Computed values

r2SCAN+rVV10 predicts that a Bi2Hg(01-11) slab (P-3m1) has a work function of 4.11 eV.
HSE06, with r2SCAN's spin-orbit correction predicts that Ti4N4IBr3 (P4mm) (wavelength: 850, thickness: 1500, diameter: 30, bias: 3, gap: HSE06, bands: hse06) has a calculated photodiode E_g of 0.80 eV.
DFT (r2SCAN) gives CuS (copper(II) sulfide) (F-43m) a smallest principal value of ħω_p of 5.88 eV, an intermediate-to-maximum principal plasma frequency ratio of 1, a planar-surface α_s of 24 %, a visible light transmittance of a film 200 nm thick of 1 %, a −ε_1/ε_2 at 555 nm of 4.66 and a reflectance R at λ = 555 nm of 83 %.
DFT (r2SCAN) predicts that PtIrCo4 (P4/mmm) has a calculated band gap of 0.00 eV.